Calculated properties

At the r2SCAN level, an O atom (bonded to 2 Ga and 1 Zn; 2.98 Å from the defect) at interstitial H (charge +1; as a hydroxyl; nearest metals Ga at 2.3 Å, Ga at 2.3 Å, Zn at 2.4 Å, Ga at 2.7 Å and Zn at 3.0 Å) in amorphous GaZnO_x (Ga/Zn = 1/1) (remark: such values missed their lab check; a learned potential made the glass; includes a lasting rearrangement of the glass) shows a quadrupole coupling C_Q of ¹⁷O of 3.93 MHz and a field-gradient asymmetry η of 0.84.
At the HSE06 on r2SCAN geometries level, an O atom (bonded to 2 In and 1 Ga; 2.77 Å from the defect) at an O vacancy holding one H (charge +1; as H on metal; the missing O was bonded to 2 In, 1 Ga and 1 Zn; nearest metals Ga at 2.1 Å, In at 2.2 Å, Zn at 2.3 Å, In at 2.9 Å and Ga at 3.5 Å) in amorphous mixed oxide of indium, gallium and zinc in the atomic proportions 2:3:1 (remark: such values missed their lab check; a learned potential made the glass) shows a quadrupole coupling C_Q of ¹⁷O of 5.56 MHz.
According to r2SCAN, an O atom (bonded to 2 In and 2 Zn; 2.92 Å from the defect) at an O vacancy (charge 0; the missing O was bonded to 1 In and 2 Zn; nearest metals Zn at 1.7 Å, In at 1.8 Å, Zn at 2.4 Å, In at 3.5 Å and In at 3.5 Å) in amorphous InZnO_x (In/Zn = 2/1) (remark: such values missed their lab check; a learned potential made the glass; includes a lasting rearrangement of the glass) has a quadrupole coupling C_Q of ¹⁷O of 3.27 MHz and a field-gradient asymmetry η of 0.69.
At the LAK on r2SCAN geometries level, an O atom (bonded to 2 Ga and 1 Zn at 1.83 to 1.97 Å) (the higher in coupling of 2 such) in amorphous GaZnO_x (Ga/Zn = 5/1) (defect-free quenched configuration #7) (remark: such values missed their lab check; a learned potential made the glass) shows a quadrupole coupling C_Q of ¹⁷O of 5.09 MHz.
According to LAK on r2SCAN geometries, an O atom (bonded to 1 Ga and 3 Zn; 3.96 Å from the defect) at an O vacancy (charge +2; the missing O was bonded to 1 In, 1 Ga and 2 Zn; nearest metals Ga at 2.2 Å, Zn at 2.2 Å, Zn at 2.3 Å, In at 2.5 Å and Zn at 2.9 Å) in amorphous mixed oxide of indium, gallium and zinc in the atomic proportions 1:3:6 (remark: such values missed their lab check; a learned potential made the glass) has a quadrupole coupling C_Q of ¹⁷O of 3.06 MHz.
At the LAK on r2SCAN geometries level, an O atom (bonded to 2 In and 1 Zn; 2.45 Å from the defect) at an O vacancy with one H 2.2 Å away (charge -1; as H on metal; the missing O was bonded to 3 In and 1 Ga; the metals nearest to the vacant site are Ga at 1.6 Å, In at 2.2 Å, In at 2.5 Å, In at 2.5 Å and Ga at 3.4 Å) in amorphous mixed oxide of indium, gallium and zinc in the atomic proportions 2:1:2 (remark: such values missed their lab check; a learned potential made the glass; it may ionize in a larger cell; metals trap two of the electrons, and in HSE06 such forms are almost never as stable as charge +1) shows a quadrupole coupling C_Q of ¹⁷O of 4.03 MHz.
According to r2SCAN, an O atom (bonded to 4 Zn; 2.97 Å from the defect) (the lower in coupling of 2 such) at an O vacancy with one H 2.3 Å away (charge -1; as H on metal; the missing O was bonded to 1 Ga and 3 Zn; the metals nearest to the vacant site are Zn at 1.3 Å, Ga at 1.5 Å, Zn at 2.0 Å, Zn at 2.4 Å and Zn at 3.5 Å) in amorphous Ga-Zn oxide (Ga:Zn = 1:5) (remark: such values missed their lab check; a learned potential made the glass; metals trap two of the electrons, and in HSE06 such forms are almost never as stable as charge +1) has a quadrupole coupling C_Q of ¹⁷O of -1.26 MHz and a field-gradient asymmetry η of 0.17.
At the r2SCAN level, an O atom (bonded to 1 In, 1 Ga and 1 Zn; 3.15 Å from the defect) at an O vacancy (charge 0; the missing O was bonded to 1 In, 1 Ga and 1 Zn; nearest metals Ga at 1.6 Å, Zn at 1.6 Å, In at 1.9 Å, Ga at 3.5 Å and Ga at 3.6 Å) in amorphous InGaZnO4 (cooled at 3 K/ps) (remark: such values missed their lab check; a learned potential made the glass) shows a quadrupole coupling C_Q of ¹⁷O of 3.74 MHz and a field-gradient asymmetry η of 0.29.
According to HSE06 on r2SCAN geometries, an O atom (bonded to 2 In, 1 Ga and 1 Zn; 3.35 Å from the defect) at an O vacancy holding one H (charge -1; as H on metal; the missing O was bonded to 2 In, 1 Ga and 1 Zn; nearest metals Ga at 1.9 Å, Zn at 2.1 Å, In at 2.2 Å, In at 2.4 Å and In at 3.6 Å) in amorphous mixed oxide of indium, gallium and zinc in the atomic proportions 3:2:1 (remark: such values missed their lab check; a learned potential made the glass; it may ionize in a larger cell; metals trap two of the electrons, and in HSE06 such forms are almost never as stable as charge +1) has a quadrupole coupling C_Q of ¹⁷O of 1.69 MHz.
According to r2SCAN with semicore states, an O atom (bonded to 3 In and 1 Ga at 1.90 to 2.26 Å) in amorphous mixed oxide of indium, gallium and zinc in the atomic proportions 3:1:1 (defect-free quenched configuration #6) (remark: such values missed their lab check; a learned potential made the glass) has a quadrupole coupling C_Q of ¹⁷O of -1.53 MHz.
According to LAK on r2SCAN geometries, an O atom (bonded to 1 In and 3 Zn at 1.92 to 2.20 Å) in amorphous InZnO_x (In/Zn = 1/3) (defect-free quenched configuration #6) (remark: such values missed their lab check; a learned potential made the glass) has a quadrupole coupling C_Q of ¹⁷O of 2.70 MHz.
According to HSE06 on r2SCAN geometries, an O atom (bonded to 1 In, 1 Ga and 1 Zn; 3.35 Å from the defect) at an O vacancy holding two H (charge 0; as two H on metals; the missing O was bonded to 1 In, 1 Ga and 2 Zn; nearest metals Zn at 1.9 Å, Zn at 2.0 Å, In at 2.2 Å, Ga at 2.3 Å and Ga at 3.6 Å) in amorphous In-Ga-Zn oxide (In:Ga:Zn = 1:4:1) (remark: such values missed their lab check; a learned potential made the glass; includes a lasting rearrangement of the glass) has a quadrupole coupling C_Q of ¹⁷O of 6.00 MHz.
At the LAK on r2SCAN geometries level, an O atom (bonded to 4 In; 3.87 Å from the defect) at interstitial H (charge +1; as a hydroxyl; nearest metals In at 2.5 Å, In at 2.6 Å, In at 2.8 Å, Ga at 2.8 Å and In at 3.1 Å) in amorphous InGaO_x (In/Ga = 2/1) (remark: such values missed their lab check; a learned potential made the glass) shows a quadrupole coupling C_Q of ¹⁷O of -2.67 MHz.
According to r2SCAN, an O atom (bonded to 3 In; 3.53 Å from the defect) at an O vacancy holding one H (charge -1; as H on metal; the missing O was bonded to 3 Ga; nearest metals Ga at 1.6 Å, In at 2.2 Å, Ga at 2.3 Å, Ga at 2.9 Å and Ga at 3.4 Å) in amorphous InGaO_x (In/Ga = 1/2) (remark: such values missed their lab check; a learned potential made the glass; metals trap two of the electrons, and in HSE06 such forms are almost never as stable as charge +1; the sign means little, as η is near 1) has a quadrupole coupling C_Q of ¹⁷O of 5.34 MHz and a field-gradient asymmetry η of 0.93.
At the LAK on r2SCAN geometries level, an O atom (neighbours Zn at 1.93 Å (which has 4 O), Zn at 1.97 Å (4 O), Zn at 2.03 Å (4 O), In at 2.14 Å (5 O); 2.63 Å from the defect) at interstitial H (charge -1; as H on metal; nearest metals In at 1.8 Å, Zn at 1.8 Å, Zn at 2.8 Å, Zn at 2.9 Å and Zn at 3.0 Å) in amorphous InZnO_x (In/Zn = 1/5) (remark: such values missed their lab check; a learned potential made the glass; usually not the lowest form at this charge; the sign means little, as η is near 1) shows a quadrupole coupling C_Q of ¹⁷O of -1.34 MHz and a field-gradient asymmetry η of 0.98.
At the r2SCAN level, an O atom (bonded to 3 Ga; 3.82 Å from the defect) at interstitial H (charge +1; as a hydroxyl; nearest metals Ga at 2.4 Å, Ga at 2.5 Å, Ga at 2.7 Å, Ga at 3.0 Å and Ga at 3.5 Å) in amorphous-phase Ga2O3 (remark: such values missed their lab check; a learned potential made the glass; includes a lasting rearrangement of the glass) shows a quadrupole coupling C_Q of ¹⁷O of 3.50 MHz and a field-gradient asymmetry η of 0.44.
According to r2SCAN, an O atom (bonded to 2 In, 1 Ga and 1 Zn; 3.80 Å from the defect) at interstitial H (charge +1; as a hydroxyl; nearest metals In at 2.5 Å, In at 2.7 Å, In at 2.8 Å, Zn at 2.9 Å and Zn at 3.1 Å) in amorphous mixed oxide of indium, gallium and zinc in the atomic proportions 2:1:3 (remark: such values missed their lab check; a learned potential made the glass) has a quadrupole coupling C_Q of ¹⁷O of -1.52 MHz and a field-gradient asymmetry η of 0.54.
According to r2SCAN, an O atom (bonded to 1 In and 3 Zn; 3.13 Å from the defect) at an O vacancy with one H 4.2 Å away (charge -1; as H on metal; the missing O was bonded to 1 In and 3 Zn; the metals nearest to the vacant site are Ga at 1.5 Å, In at 1.8 Å, Zn at 2.5 Å, Zn at 2.6 Å and Zn at 3.3 Å) in amorphous mixed oxide of indium, gallium and zinc in the atomic proportions 1:1:4 (remark: such values missed their lab check; a learned potential made the glass; metals trap two of the electrons, and in HSE06 such forms are almost never as stable as charge +1) has a quadrupole coupling C_Q of ¹⁷O of 2.65 MHz and a field-gradient asymmetry η of 0.57.
According to HSE06 on r2SCAN geometries, an O atom (bonded to 1 In and 2 Ga; 3.74 Å from the defect) at an O vacancy holding one H (charge +1; as H on metal; the missing O was bonded to 1 In and 2 Ga; nearest metals Ga at 1.9 Å, In at 2.3 Å, Ga at 2.8 Å, In at 3.5 Å and In at 3.6 Å) in amorphous InGaO_x (In/Ga = 1/1) (remark: such values missed their lab check; a learned potential made the glass) has a quadrupole coupling C_Q of ¹⁷O of 4.28 MHz.
According to HSE06 on r2SCAN geometries, an O atom (bonded to 1 In and 2 Ga; 3.00 Å from the defect) at interstitial H (charge -1; as a hydroxyl; nearest metals Ga at 2.4 Å, In at 2.6 Å, Ga at 2.7 Å, Ga at 2.9 Å and Ga at 2.9 Å) in amorphous InGaO_x (In/Ga = 1/5) (remark: such values missed their lab check; a learned potential made the glass; metals trap two of the electrons, and in HSE06 such forms are almost never as stable as charge +1) has a quadrupole coupling C_Q of ¹⁷O of 4.76 MHz.
At the HSE06 on r2SCAN geometries level, an O atom (bonded to 2 Ga and 1 Zn; to 3 Ga and 1 Zn without the defect; 3.06 Å from the defect) at an O vacancy (charge +2; the missing O was bonded to 2 Ga and 1 Zn; nearest metals Ga at 2.1 Å, Zn at 2.1 Å, Ga at 2.5 Å, Zn at 2.8 Å and Ga at 3.1 Å) in amorphous GaZnO_x (Ga/Zn = 2/1) (remark: such values missed their lab check; a learned potential made the glass; includes a lasting rearrangement of the glass) shows a quadrupole coupling C_Q of ¹⁷O of 4.25 MHz.
According to LAK on r2SCAN geometries, an O atom (bonded to 3 In and 1 Ga; 3.49 Å from the defect) at interstitial H (charge +1; as a hydroxyl; nearest metals In at 2.5 Å, In at 2.7 Å, In at 2.9 Å, In at 3.2 Å and In at 3.3 Å) in amorphous InGaO_x (In/Ga = 3/1) (remark: such values missed their lab check; a learned potential made the glass) has a quadrupole coupling C_Q of ¹⁷O of 1.93 MHz.
According to HSE06 on r2SCAN geometries, an O atom (bonded to 4 Zn; 2.87 Å from the defect) at an O vacancy (charge 0; the missing O was bonded to 4 Zn; nearest metals Zn at 1.4 Å, Zn at 1.4 Å, Zn at 1.7 Å, Zn at 3.1 Å and Zn at 3.4 Å) in amorphous GaZnO_x (Ga/Zn = 1/2) (remark: such values missed their lab check; a learned potential made the glass) has a quadrupole coupling C_Q of ¹⁷O of 1.96 MHz.
At the r2SCAN level, an O atom (bonded to 3 In and 1 Zn; 3.00 Å from the defect) at an O vacancy with one H 3.4 Å away (charge -1; as H on metal; the missing O was bonded to 3 In and 1 Zn; the metals nearest to the vacant site are Zn at 1.6 Å, In at 1.9 Å, In at 1.9 Å, In at 2.8 Å and In at 3.4 Å) in amorphous In-Zn oxide (In:Zn = 1:1) (remark: such values missed their lab check; a learned potential made the glass; it may ionize in a larger cell; metals trap two of the electrons, and in HSE06 such forms are almost never as stable as charge +1) shows a quadrupole coupling C_Q of ¹⁷O of -1.22 MHz and a field-gradient asymmetry η of 0.52.